- vacancy of B beside an adatom of H in free-standing monolayer h-BN: HSE06 (remark: such sites, shapes and spins missed their lab check) H–N bond length to the nearest neighbor (q = 0) 1.01 Å, net atomic charge of H from Bader analysis, charge state 0 0.42 e, N_↑ − N_↓ (q = -1) 1 Bohr magnetons, H–N bond length to the nearest neighbor (q = -1) 1.02 Å, net atomic charge of H from Bader analysis, charge state -1 0.50 e, N_↑ − N_↓ (q = -2) 0.0 Bohr magnetons